Relaxed structures from a DFT study of interstitial Pd in GaAl7N8 (Cm)

They can include metastable forms and reference structures, such as a clean host or a free molecule. Learned potentials proposed many of the starting structures, and made any amorphous part.

A periodic cell (Al56Ga8N64Pd), relaxed in r2SCAN:
129
Lattice="-10.0192 -6.2314 0.0014 10.0192 -6.2314 -0.0014 -0.0004 -6.2314 10.7936" pbc="T T T"
Ga 4.999 -9.347 0.01
Al -4.99 -6.216 0.003
N -1.882 -3.117 0.013
N 0.68 -4.655 0.849
Al -2.498 -10.903 0.912
N 0.582 -10.874 0.899
Al 2.468 -10.921 0.875
Al -7.467 -7.778 0.88
Al -2.49 -7.793 0.911
N 0.581 -7.822 0.895
Al 2.464 -7.772 0.866
Al 7.519 -7.801 0.919
N -4.394 -7.747 0.93
N 5.624 -7.748 0.909
N -4.375 -4.698 0.936
Al -2.485 -4.675 0.906
Al 2.558 -4.678 0.865
N 5.618 -4.699 0.922
N 0.669 -1.583 0.877
N 3.016 -11.01 2.627
Al -9.89 -7.678 2.634
N 2.999 -7.694 2.626
Al 4.864 -7.736 2.628
N 8.287 -7.737 2.646
N -1.715 -4.8 2.619
Al 0.165 -4.838 2.595
Al -5.027 -10.87 2.695
N -1.879 -10.894 2.702
Al 0.044 -10.879 2.708
N -6.934 -7.803 2.707
Al -5.009 -7.781 2.705
N -1.873 -7.81 2.7
Al 0.048 -7.835 2.707
Al -5.107 -4.723 2.667
N 3.071 -4.655 2.695
N -4.369 -6.221 3.545
N 5.597 -6.178 3.541
Al -1.498 -3.236 3.532
N 0.501 -3.143 3.539
Al 2.494 -12.466 3.606
Al -2.479 -12.447 3.596
N 0.615 -12.443 3.627
N 0.702 -9.357 3.562
Al 2.732 -9.356 3.59
N 4.785 -9.396 3.577
Al -7.521 -9.348 3.593
N -4.419 -9.33 3.596
Al -2.503 -9.347 3.594
N 0.625 -6.276 3.628
Al -2.464 -6.242 3.58
Al 2.502 -6.228 3.609
Pd 6.605 -8.585 4.008
Ga -5.006 -12.458 5.402
N -1.896 -12.444 5.41
Al -0.002 -12.449 5.407
N 3.073 -12.444 5.397
Ga 5.026 -12.439 5.386
N -6.935 -9.344 5.391
Al -5.003 -9.338 5.393
N -1.945 -9.338 5.391
Ga 0.034 -9.343 5.374
N -1.905 -6.218 5.39
Al -0.002 -6.234 5.404
N 3.063 -6.239 5.402
Ga 0.148 -15.57 5.548
Al 4.857 -9.367 5.476
N 8.241 -9.36 5.459
N 2.981 -9.342 5.513
Al -2.498 -14.012 6.304
Al 2.557 -13.996 6.314
N 0.672 -13.943 6.344
Al -7.47 -10.919 6.32
N -4.396 -10.856 6.324
Al -2.494 -10.889 6.306
N 0.586 -10.942 6.334
Al 2.464 -10.91 6.332
N 5.628 -10.86 6.331
Al 7.522 -10.894 6.29
N -4.396 -7.813 6.315
Al -2.494 -7.782 6.298
Al 2.464 -7.775 6.336
N 0.581 -7.742 6.333
N 0.665 -4.741 6.347
N 5.6 -7.81 6.364
Al -5.022 -14.008 8.126
N -1.888 -14.011 8.095
Al 0.008 -14.007 8.107
N 3.132 -14.025 8.102
N -6.891 -10.896 8.106
Al -4.993 -10.896 8.108
N -1.905 -10.902 8.106
Al -0.01 -10.902 8.101
N 3.112 -10.905 8.108
Al 5.011 -10.9 8.103
N 8.126 -10.91 8.092
Al -4.989 -7.787 8.103
N -1.906 -7.784 8.101
Al -0.01 -7.786 8.102
N 3.101 -7.779 8.116
Al 0.003 -4.683 8.11
N 0.633 -12.458 8.946
Al -2.489 -15.576 8.983
N 0.596 -15.576 8.983
Al 2.505 -15.576 8.987
Al -7.495 -12.456 8.998
N -4.411 -12.454 9.003
Al -2.516 -12.461 8.984
Al 2.531 -12.461 8.986
N 5.61 -12.455 8.986
Al 7.505 -12.459 8.986
N -4.378 -9.342 8.969
Al -2.486 -9.343 9.005
N 0.593 -9.344 8.985
Al 2.498 -9.343 8.983
N 5.637 -9.341 8.953
N 0.626 -6.232 8.957
Ga -4.992 -15.568 10.786
N -1.918 -15.581 10.785
Al -0.018 -15.581 10.779
N 3.042 -15.579 10.789
N -6.894 -12.456 10.779
N -1.961 -12.466 10.778
Ga -0.016 -12.472 10.76
N 3.124 -12.466 10.77
Al 5.026 -12.459 10.779
N 8.05 -12.469 10.788
Ga 9.998 -12.461 10.775
Al 0.025 -9.345 10.781
N 3.079 -9.34 10.777

A periodic cell (Al56Ga8N64Pd), relaxed in r2SCAN:
129
Lattice="-10.0192 -6.2314 0.0014 10.0192 -6.2314 -0.0014 -0.0004 -6.2314 10.7936" pbc="T T T"
N 3.015 -9.32 0.005
Ga 5 -9.343 -0.001
Al 5.01 -6.263 0
N 3.08 -6.247 0.01
N 8.076 -6.231 0.002
N -1.88 -3.11 0.011
Al 0.049 -3.08 0.016
Ga 0.033 -0.029 0.014
Pd -3.436 -7.939 0.068
Al -2.489 -10.888 0.898
Al 2.491 -10.893 0.923
Al -7.287 -7.77 0.916
Al 2.486 -7.78 0.919
N 5.625 -7.77 0.924
Al 7.531 -7.791 0.907
N 5.622 -4.752 0.919
N -4.391 -4.701 0.905
Al -2.487 -4.673 0.906
Al 2.497 -4.684 0.931
N 0.692 -1.583 0.929
N 0.622 -10.886 0.956
Al -1.508 -7.765 1.046
N 0.492 -7.815 0.961
N -5.253 -7.723 0.973
N 0.628 -4.618 0.965
Al -4.987 -10.895 2.701
N -1.902 -10.882 2.7
Al -0.005 -10.902 2.717
N 3.135 -10.926 2.703
Al -9.974 -7.789 2.69
N 3.089 -7.785 2.706
Al 5.016 -7.791 2.698
N 8.139 -7.792 2.697
Al -4.985 -4.701 2.691
N -1.901 -4.684 2.708
Al -0.007 -4.671 2.725
N 3.133 -4.661 2.708
N -7.022 -7.784 2.834
Al -5.12 -7.788 2.766
N -1.706 -7.79 2.858
Al 0.178 -7.792 2.898
Al -2.476 -12.462 3.59
Al 2.456 -12.451 3.624
N 0.563 -12.448 3.611
Al -7.538 -9.355 3.631
N 0.697 -9.397 3.61
Al 2.579 -9.378 3.619
N 5.602 -9.354 3.588
N -4.4 -9.332 3.594
Al -2.5 -9.334 3.603
Al 7.514 -9.344 3.587
N -4.361 -6.256 3.555
Al -2.472 -6.242 3.614
N 0.661 -6.185 3.647
Al 2.55 -6.202 3.618
N 5.638 -6.234 3.555
N 0.596 -3.129 3.577
Ga -4.994 -12.464 5.4
N -1.907 -12.463 5.397
Al -0.006 -12.465 5.401
N 3.057 -12.453 5.406
N -6.906 -9.357 5.411
N -1.949 -9.356 5.409
Ga -0.002 -9.362 5.423
Al 5.034 -9.353 5.4
Al -5.001 -9.349 5.392
N 3.131 -9.349 5.414
N 8.055 -9.349 5.393
Ga 10.005 -9.345 5.402
Ga -5.01 -6.24 5.383
N -1.889 -6.229 5.414
Al 0.012 -6.219 5.426
N 3.074 -6.232 5.411
Al -2.501 -14.016 6.297
N 0.626 -13.988 6.309
Al 2.52 -14.025 6.293
Al -7.505 -10.899 6.304
N -4.387 -10.867 6.309
Al -2.502 -10.914 6.309
N 0.618 -10.946 6.323
Al 2.512 -10.905 6.303
N 5.632 -10.892 6.296
Al 7.517 -10.912 6.299
N -4.389 -7.826 6.312
Al -2.498 -7.789 6.305
N 0.619 -7.759 6.32
Al 2.516 -7.794 6.304
N 5.629 -7.822 6.316
N 0.621 -4.698 6.325
N -1.87 -14.019 8.076
Al 0.021 -14.024 8.078
N 3.137 -14.026 8.085
N -6.899 -10.897 8.078
Al -5.006 -10.897 8.078
N -1.902 -10.924 8.103
Al -0.009 -10.907 8.083
N 3.115 -10.908 8.08
Al 5.007 -10.931 8.061
N 8.122 -10.913 8.087
Al -4.987 -7.799 8.089
N -1.912 -7.792 8.099
Al -0.017 -7.79 8.094
N 3.093 -7.792 8.098
Al 4.994 -7.797 8.091
Al -0.004 -4.678 8.085
N 0.674 -12.465 8.911
N 5.61 -9.389 8.889
N 0.589 -6.231 8.939
Al -2.482 -15.583 8.963
N 0.644 -15.582 8.952
Al 2.536 -15.58 8.966
Al -2.512 -12.483 9.003
Al 2.561 -12.466 8.97
N 5.598 -12.473 8.993
Al 7.513 -12.464 8.997
Al -7.543 -12.444 8.959
N -4.438 -12.446 8.969
N -4.385 -9.352 8.961
Al -2.479 -9.356 9.006
N 0.562 -9.353 8.978
Al 2.458 -9.361 8.956
Al 0.131 -15.675 10.726
N -7.034 -12.35 10.722
Ga 0.124 -12.331 10.711
N 2.937 -9.43 10.735
N -1.739 -15.637 10.758
Al -5.155 -12.388 10.768
N -1.804 -12.403 10.785
Ga 4.849 -9.494 10.751

A periodic cell (Al56Ga8N64Pd), relaxed in r2SCAN:
129
Lattice="-10.0192 -6.2314 0.0014 10.0192 -6.2314 -0.0014 -0.0004 -6.2314 10.7936" pbc="T T T"
Ga 0.006 -12.46 0.01
N -1.899 -9.344 0.011
Al 0.016 -9.347 0.009
N -1.938 -6.213 0.003
N 8.062 -6.234 0.006
N -1.881 -3.134 0.006
Al 2.69 -4.678 0.708
N -4.511 -4.703 0.807
Al -2.616 -4.667 0.845
N 0.813 -4.641 0.759
Al -2.497 -10.901 0.911
N 0.63 -10.871 0.928
Al 2.547 -10.909 0.924
Al -7.518 -7.786 0.895
Al -2.479 -7.773 0.916
N 0.61 -7.803 0.924
Al 2.501 -7.787 0.894
N 5.65 -7.772 0.923
Al 7.542 -7.812 0.915
N -4.371 -7.736 0.924
N 5.602 -4.705 0.918
N 0.611 -1.606 0.924
N -2.713 -4.66 2.648
Al 1.006 -4.667 2.561
N -1.898 -10.899 2.702
Al 0.015 -10.902 2.703
N 3.177 -10.909 2.698
Al -10.004 -7.802 2.712
N -6.89 -7.769 2.67
Al -5.02 -7.799 2.686
N -1.901 -7.804 2.716
Al 0.015 -7.777 2.71
N 3.129 -7.803 2.669
Al 5.003 -7.777 2.686
N 8.12 -7.777 2.715
Al -4.796 -4.674 2.701
N 3.006 -4.679 2.667
Al 5.004 -4.676 2.691
N 0.608 -12.46 3.592
Al -2.491 -12.449 3.599
Al 2.535 -12.435 3.581
N -4.447 -9.369 3.594
Al -2.516 -9.358 3.596
Al 2.564 -9.376 3.586
N 0.644 -9.346 3.553
Al 7.36 -9.264 3.618
N -4.502 -6.326 3.633
Al -2.637 -6.305 3.619
N 0.76 -6.293 3.623
N 5.609 -6.212 3.556
Pd -0.899 -4.669 3.581
N 0.796 -3.043 3.587
N 5.486 -9.251 3.666
Al -7.368 -9.24 3.67
Al 2.624 -6.341 3.665
Ga -0.002 -15.586 5.418
Ga -4.965 -12.462 5.426
N -1.903 -12.46 5.4
Al 0.013 -12.465 5.389
N 3.017 -12.467 5.412
Ga 4.962 -12.478 5.44
N -6.859 -9.346 5.443
Al -4.964 -9.349 5.427
N -1.96 -9.35 5.395
Ga 0.005 -9.341 5.384
N 3.076 -9.344 5.419
Al 4.973 -9.331 5.435
N 8.028 -9.319 5.439
N -1.933 -6.26 5.443
Al 0.009 -6.226 5.411
N 3.11 -6.233 5.437
Al -2.503 -14 6.333
N 0.612 -13.993 6.324
Al 2.502 -14.024 6.317
Al -7.485 -10.903 6.325
N -4.367 -10.872 6.339
Al -2.478 -10.907 6.315
N 0.599 -10.935 6.319
Al 2.488 -10.901 6.309
N 5.603 -10.872 6.324
Al 7.496 -10.909 6.315
N -4.389 -7.828 6.343
Al -2.503 -7.802 6.332
N 0.613 -7.752 6.324
Al 2.502 -7.792 6.317
N 5.63 -7.817 6.343
N 0.648 -4.707 6.348
Al 0.005 -17.139 8.109
Al -5.003 -14.018 8.104
N -1.887 -14.006 8.116
Al 0.004 -14.017 8.101
N 3.118 -14.035 8.094
N -6.894 -10.901 8.114
Al -4.994 -10.903 8.113
N -1.889 -10.91 8.109
Al 0.009 -10.907 8.1
N 3.116 -10.902 8.101
Al 5.019 -10.905 8.101
N 8.129 -10.909 8.102
Al -5 -7.797 8.103
N -1.887 -7.796 8.115
Al 0.004 -7.787 8.1
N 3.117 -7.784 8.095
N 0.639 -12.468 8.947
N 5.659 -9.347 8.942
Al -2.466 -15.576 8.993
N 0.588 -15.576 8.996
Al 2.488 -15.581 8.989
Al -7.507 -12.461 8.995
N -4.411 -12.472 8.989
Al -2.508 -12.461 8.999
Al 2.531 -12.479 8.969
N 5.626 -12.465 8.981
Al 7.527 -12.466 8.988
N -4.374 -9.34 8.954
Al -2.48 -9.349 9.003
N 0.606 -9.341 8.981
Al 2.505 -9.333 8.966
N 0.62 -6.233 8.963
N 3.179 -12.513 10.748
N 3.127 -9.298 10.744
N 3.021 -15.567 10.782
Ga 4.964 -15.561 10.766
Ga -4.951 -15.543 10.771
N -6.941 -12.477 10.786
Al -5.047 -12.474 10.768
Ga 0.006 -12.451 10.784
Al 5.073 -12.494 10.774
Al 0.021 -9.357 10.783

A periodic cell (Al28Ga4N32Pd, charge -1, atomic moments summing to 0.7 μB), relaxed in r2SCAN with forces of up to 0.32 eV/Å left:
65
Lattice="-5.0094 -6.2314 -5.3961 5.0094 -6.2314 5.3961 -5.0098 -6.2314 5.3975" pbc="T T T"
Al -5.022 -7.738 -2.782
N -4.581 -9.351 -1.994
Al -2.693 -9.385 -1.923
Al -7.329 -9.343 -1.926
N -4.435 -6.22 -1.839
Al -2.543 -6.228 -1.815
Pd -0.962 -8.638 -0.537
N -1.964 -12.427 0.001
N -7.033 -9.353 -0.009
Ga -4.837 -9.361 -0.032
N -2.787 -9.432 -0.007
N -2.096 -6.162 -0.009
N -1.909 -3.091 0.007
N 0.59 -4.691 0.845
N 0.586 -1.578 0.847
Al -2.664 -10.959 0.927
Al -2.644 -7.757 0.909
Al -2.547 -4.628 0.889
Al -7.293 -11.017 0.956
N -4.607 -11.028 0.961
N 0.82 -10.955 0.969
N -4.584 -7.677 0.958
N 0.962 -7.721 1.091
N -6.984 -13.996 2.611
N -1.876 -13.962 2.645
N -1.881 -10.879 2.641
N -1.88 -4.719 2.641
Al -0.021 -4.737 2.608
Al -4.982 -14.007 2.732
Al 0.025 -10.88 2.653
N -1.912 -7.782 2.669
Al 0.024 -7.792 2.669
N -6.889 -10.894 2.769
Al -5.019 -10.9 2.754
Al -4.993 -7.761 2.768
N -4.191 -15.614 3.47
N -4.319 -12.417 3.515
Al -2.46 -12.433 3.565
N -4.391 -9.337 3.584
Al -2.497 -9.342 3.551
N 0.613 -9.344 3.561
Al 2.509 -9.332 3.613
N -4.38 -6.189 3.561
Al -2.494 -6.223 3.563
N 0.592 -6.225 3.598
Al 2.488 -6.213 3.595
N -1.845 -12.401 5.334
N -1.889 -6.287 5.332
Ga -5.009 -18.626 5.387
Ga -5.023 -12.616 5.351
Al 0.026 -12.391 5.358
Al -5.016 -9.366 5.377
N -1.978 -9.351 5.356
Ga -0.032 -9.332 5.391
Al -0.02 -6.292 5.369
Al -4.014 -15.572 5.477
Al -2.531 -10.919 6.242
Al -2.543 -7.793 6.23
N 0.581 -10.892 6.311
N 0.609 -7.767 6.313
Al 2.497 -7.771 6.278
Al -2.206 -13.911 6.373
N -1.936 -10.912 8.046
Al -0.001 -10.872 8.095
N -1.831 -14.004 8.207

A periodic cell (Al56Ga8N64Pd, charge +1, atomic moments summing to 0.8 μB), relaxed in r2SCAN with forces of up to 0.12 eV/Å left:
129
Lattice="-10.0192 -6.2314 0.0014 10.0192 -6.2314 -0.0014 -0.0004 -6.2314 10.7936" pbc="T T T"
N 3.057 -9.351 0.008
N -1.903 -9.344 0.015
Al 0.003 -9.346 0.014
Ga -10.014 -6.232 0.008
N -6.904 -6.231 0.009
Al -5.005 -6.231 0.005
N -1.957 -6.234 0.003
Ga -0.001 -6.229 0.002
N 3.112 -6.24 0.014
N 8.072 -6.226 0.009
Ga -5.012 -3.122 0
N -1.895 -3.12 0.01
Al 0.016 -3.118 0.004
Al -2.518 -10.899 0.902
N 0.614 -10.876 0.925
Al 2.506 -10.917 0.899
Al -7.495 -7.789 0.904
N -4.408 -7.756 0.925
Al -2.52 -7.791 0.905
N 0.61 -7.816 0.927
Al 2.499 -7.794 0.897
N 5.647 -7.75 0.89
Al 7.541 -7.785 0.889
N -4.392 -4.706 0.93
Al -2.498 -4.678 0.899
Al 2.521 -4.677 0.903
N 5.612 -4.701 0.916
N 0.633 -4.642 0.918
N 0.635 -1.593 0.917
Al 5.071 -7.748 2.638
Al -5.005 -10.885 2.698
N -1.939 -10.907 2.689
Al -0.065 -10.927 2.674
N 3.102 -10.902 2.701
Al 5.016 -10.891 2.706
Al -9.966 -7.766 2.688
N -6.914 -7.784 2.71
Al -5.007 -7.78 2.708
N -1.942 -7.777 2.693
Al -0.061 -7.771 2.679
N 3.102 -7.817 2.713
N 8.185 -7.748 2.673
N -1.846 -4.702 2.679
Al 0.042 -4.695 2.686
N 3.107 -4.678 2.707
N 0.449 -9.353 3.495
Al 2.279 -9.417 3.518
N 5.818 -9.336 3.506
Al 7.691 -9.336 3.467
N 5.644 -6.21 3.547
Al -2.488 -12.452 3.587
Al 2.507 -12.456 3.605
N 0.604 -12.445 3.599
Al -7.496 -9.346 3.604
N -4.422 -9.337 3.604
Al -2.505 -9.344 3.603
N -4.397 -6.21 3.572
Al -2.503 -6.23 3.591
N 0.6 -6.247 3.595
Al 2.494 -6.231 3.604
N 0.6 -3.117 3.57
Pd 4.174 -8.663 4.748
Ga -5.012 -12.452 5.393
Al 0.002 -12.456 5.387
N -1.89 -12.444 5.379
N 3.055 -12.448 5.414
N -1.948 -9.357 5.398
N 7.982 -9.374 5.417
Ga -9.995 -9.347 5.411
N -6.927 -9.339 5.408
Al -5.008 -9.349 5.401
Ga 0.056 -9.341 5.42
N 2.425 -9.343 5.437
N -1.881 -6.279 5.372
Ga -5.007 -6.24 5.412
Al -0.001 -6.233 5.383
N 3.02 -6.21 5.421
Al 6.07 -9.472 5.466
N 0.59 -13.99 6.323
Al 2.509 -14.016 6.311
Al -7.524 -10.881 6.32
N -4.396 -10.879 6.322
Al -2.492 -10.892 6.307
Al 2.423 -10.934 6.347
N -4.394 -7.834 6.324
Al -2.491 -7.821 6.308
N 0.579 -4.698 6.33
Al -2.377 -13.915 6.372
Al 7.687 -11.077 6.413
N 0.534 -10.986 6.364
N 5.793 -10.995 6.395
N 5.741 -7.811 6.356
N 0.49 -7.692 6.381
Al 2.354 -7.741 6.369
N -1.856 -14.011 8.14
Al 0.039 -14.013 8.131
N 3.109 -14.021 8.101
Al -9.97 -10.912 8.147
N -6.916 -10.902 8.106
Al -5.012 -10.912 8.1
N -1.923 -10.914 8.114
Al -0.029 -10.912 8.127
N 3.13 -10.901 8.094
Al 5.027 -10.909 8.104
Al -5.004 -7.794 8.102
N -1.935 -7.789 8.124
Al -0.045 -7.779 8.142
N 3.114 -7.795 8.093
Al 5.01 -7.807 8.098
N 8.183 -10.926 8.172
Al -2.471 -15.581 9.014
N 0.613 -15.573 9.013
Al 2.512 -15.575 9.002
Al -7.485 -12.469 9.008
N -4.424 -12.475 8.996
Al -2.523 -12.46 9.011
N 0.642 -12.454 8.973
Al 2.535 -12.458 9.004
N 5.599 -12.465 9.003
Al 7.496 -12.476 9.024
N -4.4 -9.357 8.961
Al -2.509 -9.355 9.009
N 5.654 -9.352 8.952
N 0.585 -9.348 8.996
Al 2.491 -9.35 8.983
N 0.644 -6.243 8.98
Al 5.011 -12.456 10.788
N 3.057 -9.35 10.783
Ga 5.005 -9.343 10.784

A periodic cell (Al56Ga8N64Pd, charge +1, atomic moments summing to 0.8 μB), relaxed in r2SCAN with forces of up to 0.11 eV/Å left:
129
Lattice="-10.0192 -6.2314 0.0014 10.0192 -6.2314 -0.0014 -0.0004 -6.2314 10.7936" pbc="T T T"
N -1.916 -9.35 0.003
Al 0.003 -9.348 0.005
N 3.058 -9.345 0
N -1.971 -6.233 0.01
Ga 0 -6.221 0.014
N 8.05 -6.234 0.015
Ga -4.95 -3.096 0.002
Al -2.508 -10.896 0.912
N 0.608 -10.881 0.921
Al 2.513 -10.889 0.905
N -4.427 -7.764 0.918
Al -2.507 -7.804 0.908
N 0.611 -7.818 0.926
Al 2.519 -7.801 0.908
Al 7.358 -7.717 0.946
Al -2.725 -4.768 0.91
N 5.59 -4.691 0.922
Pd -0.824 -3.275 0.921
N 0.714 -1.572 0.926
Al -7.4 -7.699 0.974
N 5.495 -7.685 0.981
N -4.558 -4.766 0.961
Al 2.674 -4.771 0.987
N 0.806 -4.706 0.986
Al 0.002 -14.03 2.728
Al -4.964 -10.904 2.74
N -1.91 -10.898 2.704
Al -0.004 -10.91 2.7
N 3.067 -10.912 2.72
Al 4.951 -10.913 2.737
N -6.871 -7.784 2.737
Al -4.976 -7.785 2.727
N -1.905 -7.791 2.699
Al 0.002 -7.796 2.704
N 3.074 -7.785 2.723
Al 4.963 -7.773 2.742
N 8.097 -7.769 2.724
N -1.91 -4.672 2.684
Al 0.052 -4.694 2.771
N 3.168 -4.678 2.758
N 0.585 -12.472 3.599
Al 2.483 -12.463 3.61
Al -2.491 -12.448 3.626
N 0.604 -9.353 3.563
Al -7.47 -9.345 3.631
N -4.397 -9.339 3.615
Al -2.498 -9.344 3.608
Al 2.492 -9.348 3.609
N 5.583 -9.348 3.595
Al 7.483 -9.336 3.601
N -4.377 -6.223 3.568
Al -2.488 -6.24 3.607
N 0.598 -6.247 3.623
Al 2.5 -6.236 3.619
N 5.64 -6.231 3.583
N 0.657 -3.116 3.598
Ga 0.001 -15.575 5.422
Ga -5.006 -12.453 5.409
N -1.895 -12.451 5.416
Al 0.003 -12.464 5.402
N 3.059 -12.476 5.389
N -6.899 -9.345 5.422
Al -4.993 -9.343 5.416
N -1.952 -9.344 5.407
Ga -0.001 -9.35 5.403
N 3.11 -9.348 5.403
Al 5.019 -9.346 5.4
N 8.071 -9.347 5.391
Ga -5.007 -6.236 5.399
N -1.895 -6.233 5.399
Al 0.005 -6.235 5.415
N 3.061 -6.219 5.4
Al -2.484 -14.014 6.3
N 0.61 -13.982 6.332
Al 2.501 -14.024 6.308
Al -7.517 -10.897 6.31
N -4.388 -10.873 6.328
Al -2.496 -10.901 6.316
N 0.626 -10.946 6.309
Al 2.515 -10.92 6.275
N 5.647 -10.873 6.301
Al 7.534 -10.909 6.297
N -4.387 -7.812 6.324
Al -2.495 -7.784 6.309
N 0.626 -7.755 6.314
Al 2.515 -7.777 6.278
N 5.648 -7.82 6.303
N 0.61 -4.708 6.33
N 3.181 -10.955 8.047
N 3.18 -7.741 8.049
Al 0.003 -17.139 8.107
Al -4.953 -13.991 8.072
N -1.901 -14.012 8.104
Al 0.004 -14.014 8.111
N 3.088 -14.017 8.095
Al 4.979 -14.015 8.082
N -6.933 -10.907 8.099
Al -5.043 -10.907 8.086
N -1.881 -10.883 8.113
Al 0.017 -10.902 8.084
Al 5.068 -10.937 8.071
N 8.117 -10.915 8.102
N -1.878 -7.802 8.105
Al 0.018 -7.797 8.086
N 0.785 -9.352 8.84
Al 2.689 -9.348 8.779
N -4.477 -9.346 8.898
N 5.615 -9.347 8.945
Al -2.483 -15.579 8.991
N 0.586 -15.578 9.001
Al 2.502 -15.577 9
Al -7.511 -12.46 8.978
Al 2.517 -12.465 8.984
N 5.62 -12.479 8.995
Al 7.521 -12.481 8.996
N -4.404 -12.447 8.996
Al -2.501 -12.445 8.991
N 0.62 -12.444 8.972
Al -2.583 -9.336 8.953
N 0.616 -6.247 8.96
Al 1.052 -9.368 10.625
Ga -4.986 -15.576 10.778
N -6.928 -12.455 10.774
Al -5.046 -12.477 10.769
N 3.117 -12.479 10.773
Al 4.999 -12.456 10.776
N -2.587 -9.317 10.785
N 2.967 -9.347 10.753
Ga -0.013 -6.239 10.791

A periodic cell (Al56Ga8N64Pd, charge +1, atomic moments summing to 0.8 μB), relaxed in r2SCAN:
129
Lattice="-10.0192 -6.2314 0.0014 10.0192 -6.2314 -0.0014 -0.0004 -6.2314 10.7936" pbc="T T T"
Ga -0.002 -12.466 0.017
N -1.917 -9.347 0.003
Al 0.004 -9.344 0.006
N -1.973 -6.235 0.014
N 8.05 -6.23 0.004
Al -2.506 -10.895 0.906
N 0.611 -10.871 0.928
Al 2.517 -10.89 0.908
N -4.432 -7.773 0.925
Al -2.509 -7.801 0.913
N 0.606 -7.812 0.924
Al 2.511 -7.804 0.906
Al 7.312 -7.713 0.882
Al -2.662 -4.744 0.935
N 0.709 -4.667 0.931
N 5.591 -4.696 0.915
Al -7.352 -7.684 0.989
N 5.476 -7.701 0.954
N -4.52 -4.771 0.975
Al 2.612 -4.755 0.967
N 0.802 -1.504 0.99
Pd -0.816 -3.033 1.055
Al -4.978 -10.911 2.726
N -1.903 -10.907 2.697
Al 0.004 -10.896 2.705
N 3.079 -10.909 2.722
Al 4.968 -10.923 2.739
Al -4.967 -7.793 2.741
N -1.911 -7.8 2.706
Al -0.005 -7.79 2.703
N 3.073 -7.785 2.718
Al 4.959 -7.784 2.73
N 8.12 -7.801 2.674
N -1.923 -4.703 2.736
N 3.145 -4.681 2.734
Al 0.068 -13.988 2.781
N -6.854 -7.783 2.761
Al 0.012 -4.684 2.757
Al -2.485 -12.459 3.6
Al 2.505 -12.453 3.623
N 0.603 -12.439 3.631
N -4.397 -9.358 3.615
Al -2.497 -9.356 3.609
Al 7.481 -9.364 3.605
Al -7.464 -9.349 3.635
N 0.604 -9.342 3.568
Al 2.494 -9.347 3.608
N 5.583 -9.348 3.595
Al -2.495 -6.253 3.629
N -4.381 -6.235 3.585
N 0.591 -6.235 3.61
Al 2.49 -6.237 3.611
N 5.645 -6.242 3.563
N 0.665 -3.116 3.608
Ga 0.001 -15.581 5.428
Ga -5.005 -12.462 5.397
N -1.894 -12.465 5.395
Al 0.005 -12.457 5.42
N 3.061 -12.475 5.405
Al -4.993 -9.352 5.418
N -1.952 -9.352 5.407
N -6.898 -9.35 5.425
Ga -0.001 -9.345 5.407
N 3.109 -9.347 5.403
Al 5.018 -9.348 5.4
N 8.071 -9.348 5.392
Ga -5.007 -6.24 5.411
N -1.896 -6.246 5.417
Al 0.002 -6.233 5.41
N 3.061 -6.219 5.391
Al -2.487 -14.019 6.298
N 0.611 -13.985 6.333
Al 2.503 -14.028 6.313
Al -7.517 -10.902 6.312
N -4.387 -10.885 6.323
Al -2.496 -10.913 6.308
N 0.625 -10.938 6.319
Al 2.514 -10.916 6.282
N 5.646 -10.874 6.306
Al 7.533 -10.913 6.298
N -4.389 -7.821 6.328
Al -2.498 -7.795 6.317
Al 2.516 -7.775 6.278
N 5.645 -7.823 6.303
N 0.626 -7.749 6.314
N 0.61 -4.712 6.335
Al 0.002 -17.143 8.113
Al -4.957 -13.992 8.074
N -1.904 -14.013 8.102
Al 0 -14.018 8.108
N 3.087 -14.019 8.1
Al 4.978 -14.022 8.086
N -6.931 -10.909 8.098
Al -5.039 -10.911 8.084
N -1.881 -10.896 8.101
Al 0.013 -10.897 8.091
N 3.173 -10.949 8.056
Al 5.06 -10.934 8.073
N 8.117 -10.915 8.102
N -1.883 -7.81 8.109
Al 0.012 -7.79 8.085
N 3.176 -7.744 8.053
Al 2.671 -9.345 8.793
N -4.473 -9.35 8.902
N 0.767 -9.339 8.852
N 5.613 -9.348 8.947
Al -2.483 -15.579 8.99
N 0.584 -15.579 9.001
Al 2.499 -15.58 9
Al -7.503 -12.459 8.987
Al 2.506 -12.466 8.981
N 5.613 -12.479 8.994
Al 7.517 -12.481 8.986
N -4.401 -12.45 8.994
Al -2.501 -12.446 8.994
N 0.614 -12.448 8.962
Al -2.578 -9.359 8.954
N 0.62 -6.249 8.973
Al 1.008 -9.299 10.637
Ga -4.987 -15.58 10.778
N 3.055 -15.579 10.792
Al -5.018 -12.468 10.777
Ga -0.018 -12.459 10.792
N 3.092 -12.469 10.777
Al 4.976 -12.451 10.77
N -6.9 -12.442 10.775
Ga -4.967 -9.364 10.793
N -2.539 -9.375 10.775
N 2.948 -9.34 10.758
